Q: What does HSE06 on r2SCAN geometries give for an O atom (bonded to 3 Ga; to 1 In and 3 Ga without the defect; 3.65 Å from the defect) at interstitial H (charge -1; as H on metal; nearest metals Zn at 1.6 Å, In at 2.1 Å, Zn at 2.1 Å, Ga at 3.0 Å and In at 3.2 Å) in a-InGaZnO4 (low density, 4.75 g/cc) (remark: such values missed their lab check; a learned potential made the glass; usually not the lowest form at this charge)?
A: The C_Q(¹⁷O) is 5.04 MHz.